{"compound": "the transition state of the gas-phase protolysis RuF5 + (CH3)3CNH2 → Ru((CH3)3CNH)F4 + HF", "system": "doublet path", "method": "ωB97X-D3(BJ)", "remark": "spin-contaminated", "r(H–F) for the bond being formed [Å]": 1.05, "H–F Mayer bond order (forming bond)": 0.67}
{"compound": "reactant complex of the gas-phase protolysis RuOF₄ + (CH₃)₂NNH₂ → RuO(CH₃N(CH₃)NH)F₃ + HF", "system": "singlet spin state", "method": "ωB97X-D3(BJ)", "H-F bond distance (bond that forms during the reaction) [Å]": 2.02, "Mayer bond order of the H–F bond formed in the reaction": 0.03}
{"compound": "reactant-side complex (gas-phase protolysis, GaF₃ + H₂O₂ → Ga(OOH)F₂ + HF)", "system": "singlet spin state", "method": "ωB97X-D3(BJ)", "H-F bond distance (bond that forms during the reaction) [Å]": 1.81, "Mayer bond order of the H–F bond formed in the reaction": 0.07}
{"compound": "gas-phase conversion of IrH₃F₃ to IrH₄F₂ via protonolysis by H₂ with release of HF", "method": "ωB97X-D3(BJ)", "r_H–F (new bond in product 2) [Å]": 0.93, "Mayer's bond order for the new hydrogen-fluorine bond in the second-listed product": 0.97}
{"compound": "gas-phase conversion of PtF₆ to Pt(CH₃O)F₅ via protonolysis by CH₃OH with release of HF", "method": "ωB97X-D3(BJ)", "r_H–F (new bond in product 2) [Å]": 0.93, "Mayer's bond order for the new hydrogen-fluorine bond in the second-listed product": 0.97}